Calculated properties

- bare Cu(100) surface, ordered monolayer of the phosphonic acid C4H11O3P (R-PO(OH)2 → RPO3* + H2, R = butyl): BEEF-vdW on rev-vdW-DF2 geometries (remark: not checked against measurements; a small difference, which magnifies errors) reaction energy per added molecule (on going from 3.94 to 4.51 per nm², negative if favourable) 1.9 eV, reaction energy per added molecule (on going from 4.51 to 5.26 per nm², negative if favourable) 5.1 eV
- wurtzite ZnO in P6_3mc, copper–vacancy defect pair (Cu_Zn–V_Zn), in its lowest form at each charge: HSE06 hybrid DFT (remark: not checked against measurements) transition level above the valence band top at a hydrostatic volume change of -1.5% (0/-1) 0.771 eV, transition level above the valence band top at a hydrostatic volume change of +1.5% (0/-1) 0.823 eV, transition level above the valence band top at -2% biaxial strain in the (001) plane (0/-1) 0.762 eV, transition level above the valence band top at +2% biaxial strain in the (001) plane (0/-1) 0.832 eV, transition level above the valence band top at -1% strain under uniaxial stress along [100] in the most favourable orientation (0/-1) 0.783 eV, transition level above the valence band top at +1% strain under uniaxial stress along [100] in the most favourable orientation (0/-1) 0.789 eV
- Si(111) capped by a monolayer of H, one on each topmost Si, etch step (*Si)3SiF + H2O(g) → (*Si)2SiF(OH) + *SiH (H2O breaking the Si-Si back bond), 1.15 nm² cell: RPBE//r²SCAN+rVV10 (remark: r2SCAN+rVV10 missed its lab check on barriers) activation barrier (from the adsorbed state) 1.99 eV, transition-state energy (relative to the separated reactants) 1.99 eV, reverse barrier 1.59 eV
- hydroxylated m-HfO2(-111) with terminal and bridging OH coverages of 2.3 and 2.3 nm⁻², surface O atom (bonded to 3 Hf, and to Hf of the adsorbate; 1.1 Å below the adsorbate-free surface's top heavy atom) beside intact adsorbed Hf(NEtMe)4, coverage 0.76 per nm²: r²SCAN ΔSCF on r²SCAN+rVV10 geometries (remark: its lab check passed, but had no case like this) core-level O 1s binding energy (from the vacuum level of the adsorbate-free surface, calibrated to one measured line) 535.10 eV, core-level O 1s binding-energy shift (relative to the substrate's own line) -0.10 eV, initial-state part of the O 1s shift (relative to the substrate's own line) -0.03 eV, final-state (screening) part of the O 1s shift (relative to the substrate's own line) -0.07 eV
- O3 adsorbed on Ir(111) precovered with 9.7 O per nm², 1.03 nm² cell: RPBE//rev-vdW-DF2 (remark: the same calculation in rev-vdW-DF2 missed its lab check on clean surfaces; the layer rearranges into a higher form than its reference, and a lower one may exist; it may split as it lands; an adsorbed state may be short-lived; the search may have missed a lower arrangement of the layer) change in adsorption energy from the clean surface (positive if weaker) 1.17 eV
- a-InGaZnO4 obtained at a quenching rate of 270 K ps⁻¹, O atom (bonded to 2 Ga and 1 Zn; 3.72 Å from the defect) at interstitial H (charge -1; as H on metal; nearest metals Zn at 1.6 Å, Zn at 1.8 Å, In at 2.7 Å, Zn at 3.2 Å and Zn at 3.6 Å): HSE06 on r²SCAN geometries (remark: such values missed their lab check; a learned potential made the glass; the structure isn't a minimum in HSE06; usually not the lowest form at this charge) quadrupole coupling C_Q of ¹⁷O 5.35 MHz
- SiO2/Si(110) (model 2), Si dangling bond (backed by three Si, a centre of the Pb family) near the interface, 2.2 Å into the Si from interface 2, Fermi level at the VBM of Si, against H2 molecules: HSE06 hybrid DFT (remark: one site in one model; not checked against measurements) formation energy from the H-passivated site (charge +1) 0.94 eV, formation energy from the H-passivated site (charge 0) 1.16 eV, formation energy from the H-passivated site (charge -1) 1.99 eV
- reaction C2H2* + O* → CHC* + OH* on the Mo(111) surface: rev-vdW-DF2 (remark: this method missed its lab check) activation barrier from the separately adsorbed reactants 1.22 eV
- atomic H adlayer on Ru(10-15), 1.35 nm² cell: RPBE//rev-vdW-DF2 mean formation energy per adsorbate (17.7 per nm², against H2(g)) -0.35 eV, mean formation energy per adsorbate (20.7 per nm², against H2(g)) -0.29 eV, mean formation energy per adsorbate (23.6 per nm², against H2(g)) -0.24 eV
- methylated amorphous SiO2 (a model of SiOCH), with 2.8 Si-CH3 and 1.4 OH per nm², reaction O-H* + Ru(C6H6)(chd) → O-Ru(C6H6)(chd·H)* (Ru(C6H6)(chd) = (benzene)(1,3-cyclohexadiene)ruthenium), 1.45 nm² cell, gas at 10 Pa: transition-state theory on r²SCAN+rVV10 (remark: this method missed its lab check on sticking probabilities; a lower path may exist; one patch of a glass that a learned potential made; the slab may have a lower form) Arrhenius activation energy of the reaction from the adsorbed state (250 °C) 1.00 eV, log10 of the prefactor of the reaction from the adsorbed state in s⁻¹ (250 °C) 11.7, log10 of the rate constant of the reaction from the adsorbed state in s⁻¹ (250 °C) 2.1, log10 of the reverse rate constant in s⁻¹ (250 °C) 4.5, log10 of the forward rate per site in s⁻¹, ignoring the reverse reaction (250 °C) -5.1
- the reaction Pt(CH3)2(CO)2(g) + SiH4(g) → PtSi(s) + 2 CO(g) + 2 H2(g) + 2 CH3(g): ωB97M-V with measured sublimation enthalpies and rev-vdW-DF2's formation energy of the solid (remark: this method missed its lab check) reaction enthalpy at 298 K 1.35 eV
- Si3H8* → SiH3SiHSiH3* + H* on Ru/Si-terminated RuSi(110) with the CsCl structure: harmonic transition-state theory on rev-vdW-DF2 (remark: this method missed its lab check on barriers; the surface itself rearranges; it probably has a faster way to split) log10 of the reaction probability per collision from the gas (300 °C) 0.0